According to PBEsol on rescaled r2SCAN geometries, migration of the Cl interstitial in Si2 Ti1 (Cmcm) (Cl kicks out Si and takes its lattice site en route) (remark: not checked against measurements; one hop wasn't confirmed by a DFT saddle, so a barrier may be higher; reaching this path from the most stable site may cost more) has a migration barrier for 3D diffusion without ZPE correction of 1.62 eV and a migration energy E_m for three-dimensional diffusion including r2SCAN ZPE of 1.59 eV. According to RPBE on rescaled r2SCAN geometries, B migration by the interstitial mechanism in MoP (P-6m2) (remark: not checked against measurements) has a migration barrier for 3D diffusion without ZPE correction of 1.58 eV and a migration energy E_m for three-dimensional diffusion including r2SCAN ZPE of 1.59 eV. According to r²SCAN, migration of the Cl interstitial in Al1 N1 Ti2 (P6_3/mmc) (remark: not checked against measurements) has a migration barrier for 3D diffusion without ZPE correction of 5.17 eV and a 3D migration energy barrier E_m with zero-point correction of 5.17 eV. At the r2SCAN+rVV10 on rescaled r2SCAN geometries level, migration of the P interstitial in Al1 Mo3 (Pm-3n) (remark: not checked against measurements) shows a migration barrier for 3D diffusion without ZPE correction of 0.24 eV and a migration energy E_m for three-dimensional diffusion including r2SCAN ZPE of 0.22 eV. At the r²SCAN level, migration of the Cl interstitial in C1 N1 Ti2 (I4_1/amd) (host C pushed off its site and replaced by Cl in the relaxed initial state) (remark: not checked against measurements; the lowest interstitial has a host atom off its site, which may take a high barrier to reach; in the undisturbed crystal it would dissolve less, bind to vacancies much more strongly and perhaps move faster; the small cell strains the interstitial, raising its energy; the small cell strains the saddle, raising its energy; a lower path may have been missed; reaching this path from the most stable site may cost more) shows a migration barrier for 3D diffusion without ZPE correction of 4.28 eV and a 3D migration energy barrier E_m with zero-point correction of 4.27 eV. At the r2SCAN+rVV10 on rescaled r2SCAN geometries level, migration of the Ar interstitial in N1 Ta1 (P-6m2) (host N pushed off its site and replaced by Ar in the relaxed initial state) (remark: not checked against measurements; the small cell strains the interstitial, raising its energy; a lower, broken-up form of the interstitial isn't counted; the small cell strains the saddle, raising its energy; a lower path may have been missed; reaching this path from the most stable site may cost more) shows a migration barrier for 3D diffusion without ZPE correction of 3.23 eV and a migration energy E_m for three-dimensional diffusion including r2SCAN ZPE of 3.22 eV. According to r2SCAN+rVV10 on rescaled r2SCAN geometries, migration of the C interstitial in Ta (P4_2/mnm) (remark: the same calculation in r2SCAN missed its lab check on diffusivities) has a migration barrier for 3D diffusion without ZPE correction of 1.08 eV and a migration energy E_m for three-dimensional diffusion including r2SCAN ZPE of 1.06 eV. According to r2SCAN+rVV10 on rescaled r2SCAN geometries, migration of the He interstitial in Ru1 Si1 (Pm-3m) (remark: not checked against measurements; the barrier differs much at the rougher settings that chose the path) has a migration barrier for 3D diffusion without ZPE correction of 0.63 eV and a migration energy E_m for three-dimensional diffusion including r2SCAN ZPE of 0.58 eV. At the PBEsol on rescaled r2SCAN geometries level, migration of the I interstitial in Al1 Ru1 (Pm-3m) (host Al pushed off its site and replaced by I in the relaxed initial state) (remark: not checked against measurements; the lowest interstitial has a host atom off its site, which may take a high barrier to reach; the small cell strains the interstitial, raising its energy; the small cell strains the saddle, raising its energy; reaching this path from the most stable site may cost more) shows a migration barrier for 3D diffusion without ZPE correction of 1.79 eV and a migration energy E_m for three-dimensional diffusion including r2SCAN ZPE of 1.78 eV. At the PBEsol on rescaled r2SCAN geometries level, migration of the Cl interstitial in B2 Nb1 (P6/mmm) (remark: not checked against measurements; the real crystal is probably full of vacancies, unlike this ideal one; the small cell strains the interstitial, raising its energy; the small cell strains the saddle, raising its energy) shows a migration barrier for 3D diffusion without ZPE correction of 0.93 eV and a migration energy E_m for three-dimensional diffusion including r2SCAN ZPE of 0.92 eV. According to r²SCAN, migration of the H interstitial in Co1 Si2 (Fm-3m) (remark: not checked against measurements) has a migration barrier for 3D diffusion without ZPE correction of 0.17 eV and a 3D migration energy barrier E_m with zero-point correction of 0.14 eV. At the RPBE on rescaled r2SCAN geometries level, migration of the Cl interstitial in Ni2 Si1 (Pnma) (remark: not checked against measurements; the small cell strains the interstitial, raising its energy; the small cell strains the saddle, raising its energy; an unconverged hop may be higher) shows a migration barrier for 3D diffusion without ZPE correction of 0.71 eV and a migration energy E_m for three-dimensional diffusion including r2SCAN ZPE of 0.71 eV. According to PBEsol on rescaled RPBE geometries, migration of the B interstitial in Ni (Fm-3m) (ferromagnetic state) (remark: the same calculation in RPBE missed its lab check on diffusivities) has a migration barrier for 3D diffusion without ZPE correction of 1.51 eV and an activation energy for three-dimensional migration including RPBE zero-point energy of 1.47 eV. At the PBEsol on rescaled r2SCAN geometries level, O migration by the interstitial mechanism in WN (Pm-3m) (at rest O takes a site of N and pushes that atom out) (remark: not checked against measurements; the lowest interstitial has a host atom off its site, which may take a high barrier to reach; in the undisturbed crystal it would dissolve less, bind to vacancies much more strongly and perhaps move faster; the barrier for three-dimensional diffusion is at rougher settings; one hop wasn't confirmed by a DFT saddle, so a barrier may be higher; a lower path may have been missed; reaching this path from the most stable site may cost more) shows a migration barrier for 3D diffusion without ZPE correction of 5.53 eV and a migration energy E_m for three-dimensional diffusion including r2SCAN ZPE of 5.53 eV. According to r2SCAN+rVV10 on rescaled r2SCAN geometries, migration of the O interstitial in C2 Si1 Ti3 (P6_3/mmc) (host C pushed off its site and replaced by O in the relaxed initial state) (remark: not checked against measurements; the lowest interstitial has a host atom off its site, which may take a high barrier to reach; reaching this path from the most stable site may cost more) has a migration barrier for 3D diffusion without ZPE correction of 5.29 eV and a migration energy E_m for three-dimensional diffusion including r2SCAN ZPE of 5.29 eV. According to r²SCAN, S migration by the interstitial mechanism in NbAl3 (I4/mmm) (remark: not checked against measurements; reaching this path from the most stable site may cost more) has a migration barrier for 3D diffusion without ZPE correction of 1.20 eV and a 3D migration energy barrier E_m with zero-point correction of 1.16 eV. According to RPBE on rescaled r2SCAN geometries, migration of the C interstitial in Pd2 Si1 (P-62m) (remark: not checked against measurements; one hop wasn't confirmed by a DFT saddle, so a barrier may be higher) has a migration barrier for 3D diffusion without ZPE correction of 1.32 eV and a migration energy E_m for three-dimensional diffusion including r2SCAN ZPE of 1.32 eV. According to r²SCAN, migration of the F interstitial in V (Im-3m) (remark: not checked against measurements; run without spin, though r2SCAN would give the crystal moments) has a migration barrier for 3D diffusion without ZPE correction of 0.68 eV and a 3D migration energy barrier E_m with zero-point correction of 0.67 eV.